| formula | system | method | remark | result |
|---|---|---|---|---|
| Zn substituting for Al at the 180° domain wall on (10-10) in wurtzite AlN | IDB* zigzag inversion boundary, net charge -1 on the defect, defect density on the wall 1 per 185 Å², wall moving as a whole flat front | r2SCAN on r2SCAN+rVV10 geometries | not checked against measurements; uncorrected for its images' field, which can attract the wall | ΔE‡ of the domain-wall step through the defect, easier direction 5.639 eV; energy barrier for the DW to step through the point defect, hard direction of motion 5.863 eV; overall activation energy for the domain wall to cross the defect, easier direction 6.108 eV; Ea for domain-wall motion past the defect (overall, hard direction) 6.119 eV |
| N_O at the 180° domain wall on (010) in polar orthorhombic Hf0.5Zr0.5O2 (space group Pca2_1) | with the tetragonal pattern kept and the polar layers in register, cations ordered in planes that alternate along c, at -2% biaxial strain across the polar axis, charge -1, defect at (0.25, 0.75, 0.25) of the non-polar parent's cell, 3-fold O site, one defect per 53 Å² of wall, wall moving with oxygen staying in its cation tetrahedron | PBEsol on r2SCAN+rVV10 geometries | not checked against measurements; uncorrected for its images' field, which can attract the wall | ΔE‡ of the domain-wall step through the defect, easier direction 0.004 eV; overall activation energy for the domain wall to cross the defect, easier direction 0.600 eV; Ea for domain-wall motion past the defect (overall, hard direction) 0.617 eV |